r2SCAN+rVV10 gives Ga-doped tetragonal (P42/nmc) ZrO2 with Ga on 6.25% of cation sites and compensating vacancies on 1.56% of O sites (coherent with the (111) plane of the polar phase at -1% biaxial strain, in its own most stable orientation, one SQS supercell (Zr30Ga2O63)) a ⟨Z*⟩ of Ga of 3.34 e, a ⟨Z*⟩ of Zr of 5.38 e and a ⟨Z*⟩ of O of -2.67 e.
r2SCAN+rVV10 gives Ca/Ti co-substituted wurtzite GaN with cation-site fractions of 16.7% Ca and 16.7% Ti ((0001) film, equibiaxial strain 0%, one SQS realization, cell contents Ga32Ca8Ti8N48) a mean BEC of Ga perpendicular to c of 2.76 e, an average Born effective charge of Ga, ∥ c of 2.84 e, a mean BEC of Ca perpendicular to c of 2.23 e, an average Born effective charge of Ca, ∥ c of 2.35 e, a mean BEC of Ti perpendicular to c of 3.47 e and an average Born effective charge of Ti, ∥ c of 3.71 e.